Calculated properties

formula  case  theory  remark  result
glassy GeSe2  reaction Se-Se + CH3OH → Se-OCH3 + H-Se of one molecule with one Se-Se bond, representative 2.34 Å Se–Se bond, attacked Se with 1 Se + 1 Ge neighbours, leaving Se with 1 Se + 1 Ge at 98° to the bond  transition-state theory on r2SCAN+rVV10  not checked against measurements; a learned potential made the glass; other bonds change too; may be several orders of magnitude too high; no tunnelling or back reaction  log10 of the first-order rate constant in s⁻¹ at 25 °C for a molecule adjacent to the bond -24.8
diffusion of subsurface N toward the Ru(10-10) surface  7 N adatoms per cell (10.1 nm⁻²), the most weakly bound one resurfacing from its preferred site at most 2.15 Å deep to its preferred surface site while the rest remain adsorbed  rev-vdW-DF2 + harmonic transition-state theory  not checked against measurements; metastable, as a structure with another adatom moved lies lower; the saddle leads to a state with another adatom moved  base-10 logarithm of the rate constant in s⁻¹ at 200 °C 9.0; base-10 logarithm of the rate constant in s⁻¹ at 300 °C 9.7; base-10 logarithm of the rate constant in s⁻¹ at 400 °C 10.2
inward diffusion of F at the Ir(111) surface  1.7 F atoms/nm², from its most stable site on the surface to that 2.15 to 4.3 Å deep  rev-vdW-DF2 + harmonic transition-state theory  not checked against measurements; the saddle leads to a state with a displaced host atom  base-10 logarithm of the rate constant in s⁻¹ at 200 °C -61.6; base-10 logarithm of the rate constant in s⁻¹ at 300 °C -48.8; base-10 logarithm of the rate constant in s⁻¹ at 400 °C -39.8